Calculated properties

| compound | case | method | remark | gallium-71 quadrupolar coupling C_Q [MHz] |
|---|---|---|---|---|
| a-InGaZnO4 obtained at a quenching rate of 270 K ps⁻¹ | Ga atom (bonded to 4 O at 1.80 to 1.95 Å), sample 4, generated by quenching, no defect introduced | r²SCAN with semicore states | such values missed their lab check; a learned potential made the glass | 28.8 |